| Formula | Space group | System | Functional | Remark | Electron work function [eV] |
|---|---|---|---|---|---|
| Au2In6Sn | P-3m1 | (10-10) surface, 12.1 Å film | HSE06 | - | 4.04 |
| (100) Fe₈Co₂Si surface | C2/m | 13.7 Å film | LDA | - | 4.78 |
| (110) MnNiN₂ surface | I-42d | 9.0 Å film | r²SCAN+rVV10 | - | 5.08 |
| Ca₂Ir₂In | - | (100) film, about 10 Å thick (on the ordered crystal's own axes) | PBEsol | - | 3.06 |
| VO (vanadium(II) oxide) | R-3m | (11-20) surface, 5.3 Å film | PBEsol | doubtful | 3.18 |
| (11-20) LaPdAs surface | P6₃/mmc | 6.5 Å film | PBEsol | - | 3.73 |
| (110) Ti₃FeN surface | Cmcm | 11.4 Å film | r²SCAN+rVV10 | - | 3.21 |
| Hf5In3 | - | (110) film, about 11 Å thick ({100} on the underlying cubic axes), with Ga for the outermost In | r2SCAN | - | 3.84 |
| (100) Y₃Ir surface | Pnma | 7.2 Å film | r²SCAN+SOC | - | 3.01 |
| (100) YPt₃P surface | I4mm | 4.0 Å film | MS1 | - | 3.94 |
| ErFe2Si2 | I4/mmm | (100) surface, 7.8 Å film | PBEsol | - | 4.20 |
| InBiO2 | R-3m | (10-10) surface, 8.7 Å film | HSE06 | - | 3.68 |